Simulation summary

With rVV10, we obtain for the point defect Cu_S (site 1 of 3) in hafnium sulfide HfS3 (P21/m) (site fraction 1/24) a substitution energy E_sub of 1.10 eV.

Calculations on the indium selenide In5Se (Cm) with SOGGA (remark: doubtful: it includes the strain energy of another functional's geometry) yield a formation energy from the elements of -0.07 eV atom⁻¹.

Calculations on the point defect Cd_Si in diamond cubic Si (site fraction 1/54) with DSH yield a largest on-site spin moment of 0.157 Bohr magnetons.

With r²SCAN, we obtain for Co substituting for Rh (site 2 of 2) in Ru3Rh (P-6m2) (16.7% Co) (remark: doubtful) a total spin magnetic moment of the cell of 1.79 Bohr magnetons.

Calculations on a neutral Cl vacancy in RbMgCl3 (Pm-3m) (40-atom cell) with HSE06 yield a calculated widest gap in the density of states around EF of 4.237 eV, a calculated electronic gap between occupied and empty levels of 0.830 eV, a total spin magnetic moment of the cell of 1 Bohr magnetons and a largest on-site spin moment of 0.063 Bohr magnetons.

Calculations on the (010) surface of CsAsH (C2/m) (5.6 Å film) with MS0 (remark: doubtful: it includes the strain energy of another functional's geometry) yield an E_surf of 0.25 J/m².

Calculations on the (10-10) surface of La-In-Sn compound La6InSn2 (P-62m) (slab thickness = 22.6 Å) with HSE06 yield a calculated bandgap energy of 0.00 eV.

Calculations on the Mg-Y-Ag compound Mg2Y3Ag (P4/mmm) with BEEF-vdW (remark: doubtful: it includes the strain energy of another functional's geometry) yield a formation energy from the elements of -0.17 eV atom⁻¹.

Calculations on the (100) surface of cesium gallium bromide CsGaBr4 (Pnma) (slab thickness = 18.2 Å) with PBEsol yield an E_vac − E_VBM of 6.59 eV.

With PBEsol+DMFT, we obtain for the niobium tin sulfide NbSn2S6 (R-3) a largest long-lived d-shell local moment in the paramagnetic state of 0.207 Bohr magnetons, a largest equal-time local magnetic moment of any d shell of 1.660 Bohr magnetons and a m*/m_band of 1.126.

With optB88-vdW, we obtain for the point defect Bi_S in LiSbS (P21/m) (site fraction 1/8) (remark: doubtful: it includes the strain energy of another functional's geometry) a substitution energy E_sub of 3.20 eV.

With r²SCAN, we obtain for Cd substituting for Sc (site 2 of 4) in Sr3Sc4O9 (R3) (1 in 8) a cell parameter a of 5.702 Å, a unit-cell parameter c of 23.73 Å, a mean dopant–neighbour distance over the 6 closest atoms of 2.305 Å and a relative change in volume per atom of 1.651 %.